DFT results

VSe2 (P-3m1, trigonal) was studied in HSE (remark: not the ground state; doubtful), where its net spin moment equals 0.4 μ_B/atom.

LaZn2 (P6/mmm) (at 3 GPa) was studied in GGA-PBE, where its DOS near EF (about ±0.2 eV) equals 0.729 states/eV per atom and its mean Fermi velocity ⟨vF⟩ equals 4.477 10⁵ m/s.

Within PET-OMat-S (machine-learned potential), HfW2VSi4 (Pm, monoclinic) is found to have a G_VRH of 90.17 GPa, a VRH Young's modulus of 233.1 GPa, a Poisson's ratio (Hill) of 0.292, an isotropic aggregate VP of 5.553 km/s, an isotropic aggregate VS of 3.008 km/s and an elastic-constant Debye temperature TD of 407.2 K.

Within MACE-MPA-0 (machine-learned potential), RbHgSe (Cmcm, orthorhombic) (remark: without LO-TO splitting) is found to have a highest-frequency Γ mode without LO–TO splitting of 121 cm⁻¹.

TiWO5 (Amm2, orthorhombic) (+2.4% biaxial strain in (001), no Poisson relaxation) was studied in r²SCAN, where its strain energy per atom equals 25.97 meV/atom and its average in-plane normal stress (+ tensile, − compressive) equals 12.95 GPa.

BaPbRu2O6 (I-42m, tetragonal) was studied in MACE-MPA-0 (machine-learned potential), where its volume per atom equals 13 Å³ per atom.

ZrCoAs (F-43m, cubic) was studied in PET-OMat-S (machine-learned potential), where its E_f equals -0.9 eV per atom.

Pb2Ag2CTe (P-6m2, hexagonal) (cell parameters taken from Ba2Ag2CTe) was studied in PW91, where its DOS near EF (about ±0.2 eV) equals 0.360 states/eV per atom.